Calculated properties

Crystal & Symmetry & System & Functional & Remark & Result \\
\hline
W(110) clean surface & - & reaction MoCl4* → MoCl3* + Cl* (further dissociation; following MoCl5 → MoCl4* + Cl*; the grafted Mo is bonded to four W of the surface), surface cell area 1.13 nm² & r2SCAN+rVV10 & - & ZPE correction to the barrier -0.01 eV \\
dissociation of adsorbed AlI2 into adsorbed AlI and I on the Al/Co-terminated CoAl(110) surface & - & - & r2SCAN+rVV10//rev-vdW-DF2 & this method puts whole depositions too far uphill; a bond is so stretched that an adsorbate may be little more than its pieces; the slab's lower magnetic state isn't used & Δ_rE for separately adsorbed species -0.18 eV \\
amorphous Al2O3 surface bearing 7.2 OH groups per nm² & - & bis(ethylbenzene)molybdenum adsorbed on a full inhibitor layer of bis(dimethylamino)dimethylsilane (bound by SiMe2(NMe2)2 + H* → SiC4H12N* + C2H7N; 1.8 per nm²), less one molecule per cell,, at a gas pressure of 10 Pa, in a 1.11 nm² simulation cell & transition-state theory on r2SCAN+rVV10 & not checked against measurements; crowded by its periodic images; one patch of a glass that a learned potential made; the slab has a lower form; with estimated vibrations & lg θ_eq for molecular adsorption at 250 °C, with no reactions considered -2.5 \\
A15 Nb3Os & - & relaxed using the r2SCAN functional & r2SCAN+SOC + Boltzmann transport with a constant mean free path & not checked against measurements & transverse orbital magnetoresistance Δρ/ρ at Bλ = 100 T nm (averaged over three axes) 1.3 %; transverse orbital magnetoresistance Δρ/ρ at Bλ = 1000 T nm (averaged over three axes) 49 %; longitudinal orbital MR ratio [ρ(B) − ρ(0)]/ρ(0) at Bℓ = 100 T nm, three-axis mean 0.64 %; longitudinal orbital MR ratio [ρ(B) − ρ(0)]/ρ(0) at Bℓ = 1000 T nm, three-axis mean 15 % \\
F⁺ fragment ion production via e⁻ + MoF2Cl2 → MoFCl2 + F⁺ + 2e⁻ in the gas phase & - & - & PBE0-D3(BJ)//ωB97X-D3(BJ) & not checked against measurements & 0 K thermochemical threshold energy 21.96 eV \\
aluminum nitride & P6_3mc & ordered Ge-for-Al substitution (1 per 8 Al sites), B4 parent lattice, cell formula Al7GeN8, cell symmetry P3m1, total charge 0, tensile axis [0001], uniaxial stress conditions & r2SCAN & run without spin, though a magnetic state lies lower at the highest stress & volume change at 1% tensile strain 0.5 %; volume change at 2.5% tensile strain 1.3 %; volume change at 5% tensile strain 2.8 %; volume change at 7.5% tensile strain 4.5 %; volume change at 10% tensile strain 6.4 %; volume change at 12.5% tensile strain 8.5 % \\
AsH3 adsorbed on bare bixbyite Y2O3(111) & - & coverage 0.52 per nm², intact & ωB97M-V//r2SCAN+rVV10 & not checked against measurements; at best metastable, as a reacted form is lower in r2SCAN+rVV10 & E_ads (negative for stable adsorption) -0.59 eV \\
clean Co(0001) surface & - & surface Co atom (bonded to 9 Co, and to C of the adsorbate; 0.1 Å above the adsorbate-free surface's top heavy atom; one of 6 alike) beside reacted InMe3 (split into CH3In (on Co) and 2 × CH3 (on Co)), surface coverage 1.19 nm⁻² & r2SCAN ΔSCF on r2SCAN+rVV10 geometries & its lab check passed, but had no case like this; its calibration, in a metal, may not carry over; other products may be lower; about the mean of a spin-split line & Co 2p3/2 BE (vs. E_F, one-point calibration to experiment) 778.38 eV \\
gaseous NF & - & name: nitrogen monofluoride & ωB97M-V//ωB97X-D3(BJ) & - & N 2p component of the MO emptied upon vertical ionization 78 %; F 2p component of the MO emptied upon vertical ionization 21 %; root-mean-square orbital radius r_rms of the electron removed by vertical ionization 1.0 angstrom \\
H_i in amorphous InGaZnO4 with a low mass density of 4.75 g/cm³ & - & N = 168 atoms, sample 6, E_F − E_CBM = 0, with respect to ½H2 & r2SCAN & a learned potential made the glass; not checked against measurements & formation energy at the most stable site in charge state +1 -1.14 eV; most-stable-site formation energy (charge -1, only hydridic H counted at -1) 0.21 eV \\
F-43m GaAs containing 8.1×10²⁰ cm⁻³ of Si_Ga defects (3.7% of Ga sites) & - & periodically repeated neutral dopants, lattice constants fixed at the undoped r2SCAN values, no SOC & LAK on r2SCAN geometries & the same calculation in HSE06 missed its lab check & theoretical doping-induced band gap change between the host-like band edges -0.127 eV \\
a-Si3N4 surface bearing 4.3 NH2 groups and 4.3 NH groups per nm² & - & tetrakis(ethylmethylamido)hafnium adsorbed, 2.33 nm² surface unit cell & r2SCAN+rVV10 & not checked against measurements; one patch of a glass that a learned potential made; the slab has a lower form & adsorption energy for molecular (undissociated) adsorption, negative if favorable -1.25 eV \\
the gas-phase dissociation Hf(NEtMe)4⁻ → Hf(NEtMe)3 + NEtMe⁻ & - & - & ωB97M-V//ωB97X-D3(BJ) & not checked against measurements; more diffuse functions might bind the anion more; the ion is at best metastable & dissociation energy (T = 0 K) 2.88 eV \\
α-quartz SiO2 & P3221 & Mg on Si's site next to Sn on Si's site, net spin 2 μB at charge +2 and 1 μB at charge +1, in a metastable form at charge +1 & HSE06 & it has rearranged away from the named sites; the same atoms are lower as another defect; a real capture probably passes through an excited state; such barriers missed their lab check, and real ones can be far lower & classical h⁺ capture barrier (CCD curve crossing, q_initial = +1) 0.18 eV \\
amorphous In-Ga-Zn-O (In:Ga:Zn = 1:2:1) & - & O vacancy (charge +1; the missing O was bonded to 2 Ga and 1 Zn; nearest metals Zn at 1.8 Å, Ga at 1.8 Å, Ga at 2.9 Å, Ga at 3.2 Å and Ga at 3.2 Å) & LAK on r2SCAN geometries & not checked against measurements; a learned potential made the glass; this form is never the stable one in HSE06 & root-mean-square width of the entire electron spin resonance spectrum arising from indium, gallium and hydrogen hyperfine interactions 90.4 mT; standard deviation of the complete electron paramagnetic resonance line shape from hyperfine coupling to all indium, gallium and hydrogen nuclei but the single largest contributor 6.7 mT; spin participation ratio (as a fraction of a cell of about 170 atoms) 0.034 \\
cubic boron nitride & F-43m & W dopant on a B site (WB), uncharged, spin moment 1 μ_B per defect, 1e20 defects per cm³ & HSE06 (partly with r2SCAN force constants) + T-matrix and Boltzmann transport & the same calculation in r2SCAN missed its lab check; leaves out scattering by the defect's spin or reorientation; from a small supercell, whose images affect the defect strongly; the force constants are rough & defect contribution to the mean phonon scattering rate at 3 THz 74 ns⁻¹; defect contribution to the mean phonon scattering rate at 4 THz 280 ns⁻¹; defect contribution to the mean phonon scattering rate at 6 THz 33 ns⁻¹; defect contribution to the mean phonon scattering rate at 8 THz 42 ns⁻¹; defect contribution to the mean phonon scattering rate at 12 THz 110 ns⁻¹; defect contribution to the mean phonon scattering rate at 16 THz 140 ns⁻¹ \\
Si(100)-2×1 with each dimer capped by one NH2 and one H and all NH2 aligned along one side of the row & - & etch step (*Si)2(*SiH)Si(NH2) + HF(g) + H2O(g) → (*Si)2(*SiH)SiF + H2O(g) + NH3(g) (HF replacing NH2, with H2O as the proton's relay), 1.18 nm² supercell & transition-state theory on rev-vdW-DF2//r2SCAN+rVV10 & r2SCAN+rVV10 missed its lab check on barriers & common logarithm of the rate coefficient in s⁻¹ for crossing the barrier from the adsorbed state at 25 °C 6.1; common logarithm of the rate coefficient in s⁻¹ for crossing the barrier from the adsorbed state at 250 °C 8.8; common logarithm of the rate coefficient in s⁻¹ for crossing the barrier from the adsorbed state at 600 °C 10.3 \\
an adatom of F on free-standing monolayer 2H-MoSe2 & - & - & rev-vdW-DF2 & - & stable charge state at midgap Fermi level -1 e \\
intermediate in the aqueous cleavage of the Si-C bond of Si(OSiH3)2(OH)-CH3 (a cluster model of a low-k organosilicate) by F⁻ & - & 3 further explicit waters, etchant at 1 mol/L, associative path; at this point: adduct & B3LYP-D4/C-PCM & - & Si(central)–C(leaving) bond length 1.873 angstrom; Si-F bond length (entering group) 1.788 angstrom; angle of the new bond relative to the bond to the leaving group 93 deg \\
bare monoclinic HfO2(001) & - & ordered monolayer of the phosphonic acid C12H27O3P (R-PO(OH)2 → RPO3H* + H*, R = dodecyl, H* on a surface anion), 2.53 molecules per nm², 2 per cell & optB88-vdW on rev-vdW-DF2 geometries & this kind of calculation missed its lab check; such changes were mostly too negative; protons moved, so the layer isn't quite the equation's product; includes a rearrangement of the surface & work function change upon coating (vacuum level shift, no band bending) -2.03 eV \\
the reaction SiI2N(CH3)2* → SiIN(CH3)2* + I* on Si-terminated C54-TiSi2(111) & - & - & harmonic transition-state theory on optB88-vdW//rev-vdW-DF2 & the same calculation in rev-vdW-DF2 missed its lab check on barriers & log10 of the rate constant of the forward reaction in s⁻¹ at 200 °C 10.1; log10 of the rate constant of the forward reaction in s⁻¹ at 300 °C 10.5; log10 of the rate constant of the forward reaction in s⁻¹ at 400 °C 10.9; log10 of the reverse reaction rate per site in s⁻¹ at unit coverages and 300 °C 10.0 \\
(2×2)-O/Ru(0001) (0.25 ML, hcp hollow) & - & Hf atom (bonded to 4 I, and to O and 2 Ru of the surface) of intact adsorbed HfI4, surface coverage 0.99 nm⁻² & r2SCAN on r2SCAN+rVV10 geometries & partly dissociated, with a bond stretched by over 18%; a bond of the surface opens & Bader atomic charge q(Hf) in the electronic ground state 1.99 e; Hf Bader charge (core-hole state, incl. hole charge) 1.67 e; number of electrons gained by the adsorbate on core-hole formation from Bader analysis, which overestimates the charge transfer 1.10 \\
tetragonal BTO & - & Mg dopant on a Ti site (MgTi) & DD-RSH-CAM & the perfect host is probably unstable at 0 K & nearest-neighbour Mg–O distance, charge state +1 1.92 angstrom; displacement of Mg from the lattice site in charge state +1 0.54 angstrom; nearest-neighbour Mg–O distance, charge state -1 2.09 angstrom; displacement of Mg from the lattice site in charge state -1 0.21 angstrom; nearest-neighbour Mg–O distance, charge state -2 2.10 angstrom; displacement of Mg from the lattice site in charge state -2 0.06 angstrom \\
one Hf atom on free-standing monolayer InSe with one Se vacancy in the upper face & - & where it lands from above & r2SCAN+rVV10 & the atom pulls one of the sheet's from its place & Hf Bader charge 1.34 e; Hirshfeld magnetic moment of Hf 0.00 μB; total spin magnetic moment 0 μB; minimum Hf–Se distance 2.65 angstrom; minimum Hf–In distance 2.82 angstrom \\
the gas-phase ion-pair formation e⁻ + Zr(NMe2) → Zr⁺ + NMe2⁻ + e⁻ & - & - & ωB97M-V//ωB97X-D3(BJ) & not checked against measurements; a ground state's spin is unsure; an atom's spin-orbit lowering may be too small & 0 K thermochemical threshold energy 9.51 eV \\
gas-phase ion-pair formation e⁻ + WCl5(PMe3) → WCl4(PMe3)⁺ + Cl⁻ + e⁻ & - & - & ωB97M-V//ωB97X-D3(BJ) & not checked against measurements & 0 K thermochemical threshold energy 6.49 eV \\
aqueous cleavage of the Si-Si bond of SiH-Si across the dimer of a nine-atom cage cut from Si(100) and capped with H (a cluster model of silicon) by water & - & direct pathway with no adduct intermediate, in pure water, 3 extra water molecules treated explicitly & B3LYP-D4/C-PCM & this method missed its lab check & ΔG at 25 °C from the lower to the upper of the two points defining the ωB97M-V barrier 110.4 kJ/mol \\
aqueous Si–O bond hydrolysis in the SiGe oxide cluster model SiF3-OGe(OH)3 & - & +3 explicit H2O, pure H2O, associative & B3LYP-D4/C-PCM & this method missed its lab check & ΔG at 25 °C from the lower to the upper of the two points defining the ωB97M-V barrier 20.0 kJ/mol \\
amorphous In-Ga oxide (In:Ga = 1:2) & - & O atom (bonded to 3 Ga; 2.55 Å from the defect) at an O vacancy holding two H (charge 0; as two H on metals; the missing O was bonded to 1 In and 2 Ga; nearest metals Ga at 1.9 Å, In at 2.4 Å, In at 3.1 Å, Ga at 3.3 Å and Ga at 3.4 Å) & r2SCAN & such values missed their lab check; a learned potential made the glass; includes a lasting rearrangement of the glass & nuclear quadrupole coupling constant C_Q of ¹⁷O 7.54 MHz; η_Q 0.25 \\
amorphous In-Ga-Zn-O (In:Ga:Zn = 1:1:4) & - & Zn atom (bonded to 4 O; 3.75 Å from the defect) at an O vacancy (charge +2; the missing O was bonded to 1 In and 3 Zn; nearest metals In at 1.6 Å, Zn at 2.5 Å, Zn at 2.5 Å, Zn at 2.7 Å and Ga at 3.0 Å) & HSE06 on r2SCAN geometries & such values missed their lab check; a learned potential made the glass & ⁶⁷Zn C_Q 15.0 MHz \\
180° wall with an (010) wall plane in the polar o-phase (Pca2_1) of Hf0.964Si0.036O2 & - & opposite tetragonal pattern on the two sides, polar layers in registry, local Pbca structure, one random alloy configuration, 168-site supercell & r2SCAN+rVV10 & - & d_mean(Hf) inside a domain 2.142 angstrom; d_mean(Si) inside a domain 1.865 angstrom; average length of the bonds formed by Hf at the domain boundary 2.144 angstrom \\
I loss from cyclic CH(SiI)CHCHCHCH* to cyclic CH(Si)CHCHCHCH* and adsorbed I on Si-terminated NiSi2(111) & - & - & optB88-vdW//rev-vdW-DF2 & the same calculation in rev-vdW-DF2 missed its lab check & activation energy (E_a) relative to the adsorbed reactant state 0.15 eV \\